Computed values

formula & space group & theory & result \\
\hline
C10H12CdN10O4S2 & P21/c & r2SCAN+rVV10 & elastic constant (C44) 19.1 GPa; elastic constant (C55) 10.1 GPa; elastic constant (C66) 10.7 GPa; elastic constant (C15) -1.9 GPa; elastic constant (C25) 9.5 GPa; elastic constant (C35) 4.9 GPa \\
Zr2Rh & I4/mcm & r²SCAN & elastic constant (C11) 166 GPa; elastic constant (C12) 163 GPa; elastic constant (C13) 79.6 GPa; elastic constant (C33) 148 GPa; elastic constant (C44) 3.9 GPa; elastic constant (C66) 9.1 GPa \\
triclinic C18H12CrF6 & P-1 & r2SCAN+rVV10 & elastic constant (C11) 21.4 GPa; elastic constant (C12) 10.5 GPa; elastic constant (C13) 8.9 GPa; elastic constant (C22) 15.9 GPa; elastic constant (C23) 9.0 GPa; elastic constant (C33) 19.0 GPa \\
BiCoF6 & P-1 & r2SCAN+U & elastic constant (C45) -0.5 GPa; elastic constant (C46) -12.8 GPa; elastic constant (C56) -16.0 GPa \\
Mg5MnS6 & C2/m & r²SCAN & elastic constant (C46) -2.5 GPa \\
cubic La3Co4Ge4 & I-43m & r²SCAN & elastic constant (C11) 182 GPa; elastic constant (C12) 53.1 GPa; elastic constant (C44) 48.6 GPa \\
tetragonal CoRuIr6 & P4/mmm & r²SCAN & elastic constant (C11) 569 GPa; elastic constant (C12) 231 GPa; elastic constant (C13) 231 GPa; elastic constant (C33) 564 GPa; elastic constant (C44) 261 GPa; elastic constant (C66) 268 GPa \\
monoclinic CaPdSi & P2_1/c & r²SCAN & elastic constant (C46) 6.6 GPa \\